Q: What does r2SCAN molecular dynamics give for the recoil ejection of F from the surface of initially clean Mo(110) with 14.3 F atoms added per nm² (outward normal impulse on an outermost fluorine atom bound to the surface via 2 molybdenum neighbors, recoil energy 5.598 eV, one trajectory in a 0.84 nm² simulation cell at 0 K)?
A: The highest force resisting the escape of F from the surface is 3.31 eV/Å, the outward z-displacement of F at max. force is 0.62 Å, the polar emission angle as the F comes clear of the surface is 2 °, the lateral translational energy of F upon detachment from the surface is 0.00 eV, the slab kinetic energy as the F atom clears the surface is 0.15 eV and the maximum slab-atom displacement d_max as the F clears the surface is 0.13 Å.

Task: estimate the r2SCAN molecular dynamics result for the recoil ejection of F from the surface of a-InGaZnO4 with each replaced O exchanged for 2 F, 0.9 per nm², starting from the bare surface (kick along the outward normal to the F atom, which has 1 F-In and 1 F-Ga bonds to the surface and is outermost, 1.16 nm² cell at 0 K, one trajectory after a recoil of 6.613 eV) (remark: a learned potential made the glass).
Answer: highest force resisting the escape of F from the surface 3.08 eV/Å, outward z-displacement of F at max. force 0.80 Å, polar emission angle as the F comes clear of the surface 18 °, lateral translational energy of F upon detachment from the surface 0.12 eV, slab kinetic energy as the F atom clears the surface 0.36 eV and maximum slab-atom displacement d_max as the F clears the surface 0.31 Å

Q: What does r2SCAN molecular dynamics give for the recoil ejection of F from the surface of initially bare Al(110), then modified (added F: 13.3 per nm²) (kick along the outward normal to the F atom, which has 1 F-Al bond to the surface and is outermost, 0.90 nm² cell at 0 K, one trajectory after a recoil of 9.392 eV)?
A: The highest force resisting the escape of F from the surface is 4.10 eV/Å, the outward z-displacement of F at max. force is 0.80 Å, the polar emission angle as the F comes clear of the surface is 28 °, the lateral translational energy of F upon detachment from the surface is 0.47 eV, the slab kinetic energy as the F atom clears the surface is 0.61 eV and the maximum slab-atom displacement d_max as the F clears the surface is 0.65 Å.